Ti7Ga2O6 (space group C2/m) by DFT-LDA => density of states within about 0.4 eV of the Fermi energy 0.460 states/eV per atom
CoAg2Ni6Cu6 (space group Fmm2) by r²SCAN => density of states within about 0.4 eV of the Fermi energy 0.707 states/eV per atom, DOS spin polarization near E_F -57.42 %, largest local spin magnetic moment μ_spin 1.944 Bohr magnetons
Ti6O (space group P-31c), (10-10) biaxial strain, ε = +2.4% by GGA-PBEsol => density of states within about 0.4 eV of the Fermi energy 0.896 states/eV per atom, E_strained − E_unstrained 9.689 meV atom⁻¹, direction-averaged in-plane stress σ_ip (positive for tension) 4.849 GPa
Fe2PdPtTe8 (space group C2/m), -1% biaxial strain in the (001) plane by r²SCAN (remark: doubtful: the run may have ended in a false, metastable or unconverged electronic or spin state) => density of states within about 0.4 eV of the Fermi energy 0.529 states/eV per atom, DOS spin polarization near E_F -27.13 %, largest local spin magnetic moment μ_spin 1.749 Bohr magnetons
Ru5NiSi6 (space group C2/m), -2% uniaxial strain along [010] by r²SCAN => density of states within about 0.4 eV of the Fermi energy 0.414 states/eV per atom, E_strained − E_unstrained 3.148 meV atom⁻¹, uniaxial stress σ (positive in tension) -3.600 GPa
CaTaO3 (space group I4/mcm) by r²SCAN => density of states within about 0.4 eV of the Fermi energy 0.297 states/eV per atom
MnGa (space group I-4m2) by r²SCAN (remark: not the ground state) => density of states within about 0.4 eV of the Fermi energy 0.541 states/eV per atom, largest local spin magnetic moment μ_spin 3.243 Bohr magnetons
MnW5 (space group Cmmm), antiferromagnetic order between adjacent (010) planes by GGA-PBEsol => density of states within about 0.4 eV of the Fermi energy 0.789 states/eV per atom, largest local spin magnetic moment μ_spin 1.370 Bohr magnetons, ΔE vs. FM start 16.71 meV per Mn atom